DFT results

glassy InGaZnO4, Ga atom (bonded to 4 O and 1 H; to 4 O without the defect; 1.71 Å from the defect) at interstitial H (charge -1; as H on metal; nearest metals Zn at 1.7 Å, Ga at 1.7 Å, Zn at 2.7 Å, Ga at 3.2 Å and Ga at 3.2 Å) | r2SCAN meta-GGA (remark: not checked against measurements; a learned potential made the glass; usually not the lowest form at this charge; without the cell's charged background, about 0.2 eV higher per unit of positive charge; with the core hole its sign may differ) | initial-state ΔBE(Ga 1s) vs. the Ga mean in the defect-free film: -0.07 eV | initial-state Ga 1s core-level binding energy shift relative to the same atom in the defect-free structure: -0.23 eV
amorphous Ga2O3, Ga atom (with a share of the trapped electrons; neighbours O at 1.90, 1.94, 2.07 and 2.34 Å; nearest metal Ga at 2.46 Å; 1.66 Å from the defect) at an O vacancy (charge 0; the missing O was bonded to 3 Ga; nearest metals Ga at 1.1 Å, Ga at 1.7 Å, Ga at 2.6 Å, Ga at 3.1 Å and Ga at 3.5 Å) | r2SCAN meta-GGA (remark: not checked against measurements; a learned potential made the glass; with the core hole its sign may differ) | initial-state ΔBE(Ga 1s) vs. the Ga mean in the defect-free film: 0.42 eV | initial-state Ga 1s core-level binding energy shift relative to the same atom in the defect-free structure: 0.01 eV